1. CdFe2O4 (space group I41/amd): DFT-LDA maximum local spin moment 3.570 μ_B
2. CdMnS2 (space group Pmn21), (100) surface plane, film thickness 4.1 Å: DFT (PBEsol) maximum local spin moment 4.223 μ_B